Ni2GaTe3 in P-3m1 by r2SCAN+rVV10 => interband ε2 (3 eV) 12, interband ε2 (5 eV) 6.6
Cs2NaAlSb2 in Ibam by DFT-HSE06 => computed band gap 1.8 eV
KBiIF3 in C2/m by r2SCAN shifted to the HSE06 gap => refractive index at long wavelengths 1.93, electronic permittivity 3.72, refractive index at 589 nm 2.00, birefringence at long wavelengths 0.103, birefringence at 589 nm 0.136, Abbe number 17
Ba2Cu2O3 in C2/m by DFT-r2SCAN => distance to the next valence band 0.00 eV
Na6Mn2V4O15 in P2/c by DFT-HSE06 => computed band gap 3.1 eV
BaThS3 in Pnma by r2SCAN+rVV10 => band centre from the valence band top (filled shells, S 3p) -1.61 eV
Zr2Ru5SiB2 in P4/mbm by DFT-r2SCAN => resistivity times mean free path along worst axis 33.7 ×10⁻¹⁶ Ω m²
Sc2V4O9 in P2/c by r2SCAN+U => elastic constant (C46) -5.6 GPa